4H-silicon carbide, interstitial F (Fᵢ), 4H phase, 1 × 10^20 cm^-3 of defects with charge +1, ignoring phonon scattering by free carriers by HSE06 (partly with r2SCAN force constants) + T-matrix and Boltzmann transport (remark: the same calculation in r2SCAN missed its lab check on dopants that give free carriers; the defect's scattering is probably a little low; rough, as an atom is too loosely held to be harmonic) => average phonon-defect scattering rate at 2 THz 0.46 ns⁻¹, average phonon-defect scattering rate at 3 THz 0.62 ns⁻¹, average phonon-defect scattering rate at 4 THz 3.4 ns⁻¹, average phonon-defect scattering rate at 6 THz 36 ns⁻¹, average phonon-defect scattering rate at 8 THz 78 ns⁻¹, average phonon-defect scattering rate at 12 THz 64 ns⁻¹
amorphous InGaZnO_x (In/Ga/Zn molar ratio 10/1/1), O atom (bonded to 3 In; 3.57 Å from the defect) at an O vacancy (charge 0; the missing O was bonded to 4 In; nearest metals In at 1.5 Å, In at 1.9 Å, In at 2.4 Å, In at 2.6 Å and In at 3.7 Å) by HSE06 on r2SCAN geometries (remark: such values missed their lab check; a learned potential made the glass; includes a lasting rearrangement of the glass) => C_Q (e²qQ/h) of ¹⁷O 5.27 MHz